{"compound": "RbAuC2", "space_group": "P4/mmm", "method": "vdW-DF-cx", "atomic volume [A^3/atom]": 25.7}
{"compound": "hafnium indium carbide (Hf2InC)", "space_group": "R3m", "method": "PET-OMAD-S (machine-learned potential)", "atomic volume [A^3/atom]": 17.3}
{"compound": "CdAt2", "space_group": "P42/nmc", "method": "DFT (LDA)", "atomic volume [A^3/atom]": 41.5}
{"compound": "HfPbSe3Te", "space_group": "P3m1", "method": "r2SCAN+D3(BJ)", "bulk modulus B_0 [GPa]": 30}